orthorhombic Ti2Al [Pnma, no. 62], (010) surface plane, 9.0 Å slab
functional: HSE06
electronic DOS in a window of about ±0.2 eV centered on the Fermi energy: 0.720 states/eV per atom

TiAgAl2 [P4mm], (110) surface, 6.3 Å film
functional: PBEsol
electronic DOS in a window of about ±0.2 eV centered on the Fermi energy: 0.752 states/eV per atom

rhombohedral InAu2Sb [R-3m, no. 166], (11-20) surface plane, 10.4 Å slab
functional: PBEsol
electronic DOS in a window of about ±0.2 eV centered on the Fermi energy: 0.528 states/eV per atom

orthorhombic W2Pt3Pd [Pmm2, no. 25], (110) surface plane, 4.5 Å slab
functional: PBEsol
electronic DOS in a window of about ±0.2 eV centered on the Fermi energy: 0.824 states/eV per atom

monoclinic Y2CuAl3 [Cm, no. 8]
functional: LDA
electronic DOS in a window of about ±0.2 eV centered on the Fermi energy: 0.689 states/eV per atom

BaGa2Al4, film with its surfaces parallel to the (110) planes, thickness: approx. 9 Å, indexing: ordered cell, substitution: In for outermost Ga
functional: PBEsol
remark: doubtful
electronic DOS in a window of about ±0.2 eV centered on the Fermi energy: 0.380 states/eV per atom

tetragonal Ta2NbRu2Cu [P4mm, no. 99]
functional: PBEsol
electronic DOS in a window of about ±0.2 eV centered on the Fermi energy: 0.757 states/eV per atom
G_Hill: 71.35 GPa
E_Hill: 194.1 GPa
C11: 355.3 GPa
C12: 169.9 GPa
C13: 197.7 GPa

hexagonal ScAgGa [P-62m, no. 189], (10-10) surface plane, 19.2 Å slab
functional: HSE06
remark: doubtful
electronic DOS in a window of about ±0.2 eV centered on the Fermi energy: 0.346 states/eV per atom

WCr, film with its surfaces parallel to the (001) planes, film thickness ~13 Å, {110}-oriented with respect to the parent cubic axes, Ti in place of the outermost Cr
functional: PBEsol
electronic DOS in a window of about ±0.2 eV centered on the Fermi energy: 0.764 states/eV per atom

triclinic SnHgS2 [P-1, no. 2], (110) surface plane, 9.2 Å slab
functional: r2SCAN-L
electronic DOS in a window of about ±0.2 eV centered on the Fermi energy: 0.179 states/eV per atom

monoclinic RhPt2Cu8 [C2/m, no. 12], (001) surface plane, 11.1 Å slab
functional: PBEsol
electronic DOS in a window of about ±0.2 eV centered on the Fermi energy: 0.529 states/eV per atom

tetragonal Pd2CuIn [I4/mmm, no. 139], (100) surface plane, 4.1 Å slab
functional: r2SCAN+SOC
remark: doubtful
electronic DOS in a window of about ±0.2 eV centered on the Fermi energy: 0.361 states/eV per atom

tetragonal Sc5Ag4Al [P4/mmm, no. 123]
functional: LDA
electronic DOS in a window of about ±0.2 eV centered on the Fermi energy: 0.799 states/eV per atom

Y3Au5 [P-62m]
functional: N12
electronic DOS in a window of about ±0.2 eV centered on the Fermi energy: 0.622 states/eV per atom

tetragonal ScNi5Al4 [P4/mmm, no. 123], (110) surface plane, 6.1 Å slab
functional: r2SCAN
electronic DOS in a window of about ±0.2 eV centered on the Fermi energy: 0.553 states/eV per atom

orthorhombic Pt3Ni [Pmmm, no. 47], (110) surface plane, 4.4 Å slab
functional: HSE06
electronic DOS in a window of about ±0.2 eV centered on the Fermi energy: 0.540 states/eV per atom
maximum local spin moment: 1.526 μ_B

VMoN [P4/nmm], (100) surface, 5.8 Å film
functional: r2SCAN
electronic DOS in a window of about ±0.2 eV centered on the Fermi energy: 0.657 states/eV per atom

rhombohedral Ni2AgSn4 [R-3m, no. 166], (0001) surface plane, 8.8 Å slab
functional: r2SCAN+rVV10
electronic DOS in a window of about ±0.2 eV centered on the Fermi energy: 0.662 states/eV per atom

hexagonal Ti6CuTe2 [P-62m, no. 189], (10-10) surface plane, 18.3 Å slab
functional: LDA
electronic DOS in a window of about ±0.2 eV centered on the Fermi energy: 1.222 states/eV per atom

rhombohedral Zr3NbS8 [R-3m, no. 166], two-dimensional crystal, number of layers: 1
functional: rev-vdW-DF2
electronic DOS in a window of about ±0.2 eV centered on the Fermi energy: 0.403 states/eV per atom

trigonal FeIr2 [P-3m1, no. 164], (11-20) surface plane, 4.0 Å slab
functional: HSE06
electronic DOS in a window of about ±0.2 eV centered on the Fermi energy: 0.377 states/eV per atom
DOS spin polarization near EF: -8.67 %
maximum local spin moment: 3.570 μ_B

tetragonal SrZnIn2Sn [I4mm, no. 107], (100) surface plane, 7.1 Å slab
functional: r2SCAN+D3(BJ)
remark: doubtful
electronic DOS in a window of about ±0.2 eV centered on the Fermi energy: 0.409 states/eV per atom

IrIn [C2/m], (010) surface, 8.9 Å film
functional: LDA
electronic DOS in a window of about ±0.2 eV centered on the Fermi energy: 0.749 states/eV per atom

Sc4PdIn3, film with its surfaces parallel to the (110) planes, thickness: approx. 9 Å, indexing: ordered cell, substitution: Al for outermost In
functional: HSE12s
electronic DOS in a window of about ±0.2 eV centered on the Fermi energy: 0.525 states/eV per atom

orthorhombic TaV2Ge6 [C222, no. 21], (001) surface plane, 6.6 Å slab
functional: HSE06
electronic DOS in a window of about ±0.2 eV centered on the Fermi energy: 0.366 states/eV per atom
DOS spin polarization near EF: -12.90 %
maximum local spin moment: 2.268 μ_B

trigonal RuIrPd [P3m1, no. 156], (11-20) surface plane, 8.1 Å slab
functional: LDA
electronic DOS in a window of about ±0.2 eV centered on the Fermi energy: 1.348 states/eV per atom

rhombohedral PtPdSi4 [R-3m, no. 166]
functional: r2SCAN
electronic DOS in a window of about ±0.2 eV centered on the Fermi energy: 0.293 states/eV per atom

BaAuGe [P-6m2], (11-20) surface, 11.1 Å film
functional: LDA
electronic DOS in a window of about ±0.2 eV centered on the Fermi energy: 0.796 states/eV per atom

Mo2GaC MAX phase, (10-10) surface plane, 5.3 Å slab
functional: HSE06
electronic DOS in a window of about ±0.2 eV centered on the Fermi energy: 0.745 states/eV per atom

tetragonal ScRu2P2 [I4/mmm, no. 139]
functional: HSE06
electronic DOS in a window of about ±0.2 eV centered on the Fermi energy: 0.286 states/eV per atom

tetragonal Hf5Fe4Pd [P4/mmm, no. 123], (101) surface plane, 9.1 Å slab
functional: HSE06
electronic DOS in a window of about ±0.2 eV centered on the Fermi energy: 0.449 states/eV per atom
maximum local spin moment: 2.601 μ_B

orthorhombic Ti3C [Immm, no. 71], (010) surface plane, 12.5 Å slab
functional: HSE06
electronic DOS in a window of about ±0.2 eV centered on the Fermi energy: 0.564 states/eV per atom